* Li2Ca5B2N6 in I-4m2, No. 119: a learned potential, on a structure that the potential relaxed and DFT didn't MLIP-relaxed volume (no DFT relaxation) 14.21 Å³ per atom, E_f (MLIP energy and geometry, not DFT-relaxed) -0.944 eV atom⁻¹, MLP-predicted formation energy with respect to competing phases for a structure relaxed by the MLP only, without DFT 139 meV atom⁻¹
* Li2BeC2O6 in P-1, No. 2: a learned potential, on a structure that the potential relaxed and DFT didn't MLIP-relaxed volume (no DFT relaxation) 9.35 Å³ per atom, E_f (MLIP energy and geometry, not DFT-relaxed) -2.078 eV atom⁻¹, MLP-predicted formation energy with respect to competing phases for a structure relaxed by the MLP only, without DFT 74 meV atom⁻¹